[PET-OMat-S (machine-learned potential)] In3NiPt2La3 (P-62m): shear modulus (Hill average) = 31.38 GPa, Young's modulus (Hill average) = 83.08 GPa, elastic constant C11 = 115.0 GPa, elastic constant C12 = 48.03 GPa, elastic constant C13 = 68.62 GPa, elastic constant C33 = 109.2 GPa
[r2SCAN+SOC] AuZr3Hf3Sb2 (P-62m), (10-10) face, 20.0 Å thick film (remark: doubtful: it includes the strain energy of another functional's geometry): surface energy = 1.8 J/m2
[r2SCAN] Al4GaP4As (Imm2), (100) face, 5.8 Å thick film: electron affinity = 5.0 eV
[MEAM (force field)] Cu6Co (R-3m), (10-11) face, 10.8 Å thick film: surface energy = 1.4 J/m2
[HSE06] SnGe2Se2Te (Cmc21), (100) face, 8.7 Å thick film: calculated band gap = 1.1 eV
[LDA] Ag2SiS3 (Cc), Cd substituting for Ag (site 1 of 2), 1 in 12 (remark: doubtful: the moment doesn't fit the electron count, so bands are partly filled on this k-mesh): net spin moment of the cell = 0.889 μB, largest spin moment on one atom = 0.142 μB
[r2SCAN] Ti3PN (Cmcm), (110) surface, 12.1 Å film: surface energy = 2.4 J/m2
[HSE06] UHg2 (P6/mmm), (11-20) surface, 7.6 Å film: density of states within about 0.2 eV of the Fermi level = 0.527 states/eV per atom, spin polarisation near the Fermi level = -17.54 %, largest spin moment on one atom = 2.749 μB
[r2SCAN] Sc6As2SeS3 (C2): volume = 19 Å³/atom
[HLE17] NiRhSrSb2 (P4/nmm), (100) face, 8.9 Å thick film: density of states within about 0.2 eV of the Fermi level = 0.568 states/eV per atom
[LAK] MoNb2TaS8 (Pmm2), neutral Nb-site vacancy (V_Nb) (site 1 of 2), 24-atom supercell, referenced to the pure elements (remark: doubtful: it includes the strain energy of another functional's geometry): formation energy = 5.8 eV
[r2SCAN] Zr2Co2Au (P4/mbm): volume = 16 Å³/atom
[r2SCAN] PbGe3Si4C4Sn4 (C2): energy of mixing from GeSiCSn and PbSiCSn in the I212121 structure = 29.09 meV/atom
[PET-OMat-S (machine-learned potential)] Al3Ga2PdMg3 (P-62m), (10-10) face, 5.9 Å thick film: surface energy = 0.8 J/m2
[HSE06] Mo6Ta5Zr (C2/m), neutral Ta-site vacancy (V_Ta) (site 2 of 3), 24-atom supercell: density of states within about 0.4 eV of the Fermi level = 0.783 states/eV per atom
[r2SCAN] Zn2AgMg4Sr (R-3m), Cd atom occupying an Ag lattice site (Cd_Ag), dopant: Cd, 25%: lattice constant a = 4.668 Å, lattice constant c = 29.42 Å, mean distance from the doped site to its 8 nearest neighbours = 2.884 Å, change in volume per atom = 0.708 %
[PBEsol] Y2ZrN3 (I4/mmm), La substituting for Y, 1 in 10: density of states within about 0.4 eV of the Fermi level = 0.193 states/eV per atom
[MACE-MPA-0 (machine-learned potential)] Co2La2B3C (P1): shear modulus (Hill average) = 55.64 GPa, Young's modulus (Hill average) = 147.0 GPa, highest zone-centre vibration of the computed cell = 1078 cm⁻¹, energy of mixing from LaCoC2 and LaCoB2 in the Cc structure = -19.58 meV/atom, Poisson's ratio (Hill average) = 0.321, longitudinal speed of sound in a polycrystal = 5.756 km/s
[MACE-MPA-0 (machine-learned potential)] Cu6NiPt (C2/m): volume = 12 Å³/atom
[PBEsol] FeRuLa2Si4 (Amm2), (010) face, 8.4 Å thick film: mean distance to the nearest neighbour = 2.499 Å, distance between the film's outermost nuclei = 6.637 Å, shortest distance between two atoms = 2.273 Å
[PET-MAD-S 1.6 (machine-learned potential)] Al6Cu3Rh (P3m1): formation energy = -0.4 eV/atom
[HSE06] B2 AlPd (Pm-3m), Ge atom occupying a Pd lattice site (Ge_Pd), 1/16 substitution: density of states within about 0.4 eV of the Fermi level = 0.244 states/eV per atom
[SCAN+rVV10] NbK2Cl2Br4 (C2/m), (001) face, 11.8 Å thick film: density of states within about 0.2 eV of the Fermi level = 1.097 states/eV per atom
[LDA] Zn6Rh3TaHf2 (Cmm2): calculated band gap = 0.0 eV